First-principles data

Calculations on Cu3Au-type VIr3 (keeping the TiIr3 lattice) with HSE yield a calculated bandgap of 0.00 eV.

Calculations on CdAu2F8 (C2/m) (keeping the MgAu2F8 lattice) with DSH yield a calculated bandgap of 6.07 eV.

Calculations on GeSi7 (P-4m2) (+4.5% (001) biaxial strain, out-of-plane dimension fixed) with PBEsol0 yield a calculated bandgap of 1.39 eV.

Calculations on CaThF6 (Fm-3m) with GGA-PBEsol yield a calculated bandgap of 7.10 eV.

With GGA-PBEsol, we obtain for Y2ZrScP2 (Immm) (+1.6% (001) biaxial strain, out-of-plane dimension fixed) a calculated bandgap of 0.00 eV.

Calculations on Sc3Y2GaN6 (P3m1) (keeping the Sc3In2GaN6 lattice) with HISS yield a calculated bandgap of 3.60 eV.

With HSE, we obtain for CaGe2O5 (P-1) (+2% biaxial strain in the (100) plane) a calculated bandgap of 4.25 eV.

With HSE, we obtain for PbGeO4 (P-421m) a calculated bandgap of 1.08 eV.

Calculations on NbSnS2Se2 (P-3m1) (biaxially strained by -1.2% in the (0001) plane) with optB88-vdW yield a calculated bandgap of 0.00 eV.

Calculations on InGaBP3 (P6_3mc) with optB88-vdW yield a calculated bandgap of 0.00 eV.

With B3LYP, we obtain for K3Cu3P2 (R-3m) a calculated bandgap of 2.64 eV.

With HSE, we obtain for BaAl2Ge2O8 (P-3) a calculated bandgap of 5.90 eV.

With r2SCAN+rVV10, we obtain for Sr2NiCuSb2 (P-6m2) (biaxially strained by +2.4% in the (0001) plane) a calculated bandgap of 0.00 eV.

Calculations on Ba2Li2CoO2Se2 (I4/mmm) with HSE yield a calculated bandgap of 0.00 eV.

Calculations on Sr3SSe2 (P-3m1) with r²SCAN yield a calculated bandgap of 2.67 eV.

With CAM-B3LYP, we obtain for Ba2TiSnO6 (Fm-3m) (at 3 GPa) a calculated bandgap of 7.96 eV.

With HSE, we obtain for GaSiO3 (P-31m) ([0001]–[11-20] shear strain: +1.5%) a calculated bandgap of 5.44 eV.

With M05, we obtain for Al6PAs2Sb3 (P3m1) (biaxially strained by +1.5% in the (0001) plane) a calculated bandgap of 1.49 eV.

Calculations on Sr2CaMg3 (P4/mmm) with LDA yield a calculated bandgap of 0.00 eV.

With HSE, we obtain for Y3PSe2 (P-3m1) (keeping the Y3PS2 lattice) a calculated bandgap of 0.00 eV.

With GGA-PBEsol, we obtain for B2PSb (R3m) (+4.5% (0001) biaxial strain, out-of-plane dimension fixed) a calculated bandgap of 0.51 eV.

Calculations on zinc blende aluminum arsenide (biaxially strained by -0.5% in the (111) plane) with DD-r2SCANH yield a calculated bandgap of 2.26 eV. In the lab, unstrained AlAs (F-43m) shows a band gap of 2.16 eV (approximate).

Calculations on Ta6Zn2GaAl3 (C2) with HSE yield a calculated bandgap of 0.00 eV.

With LDA, we obtain for W2CuAl (Pmmm) (keeping the Ti2CuAl lattice) a calculated bandgap of 0.00 eV.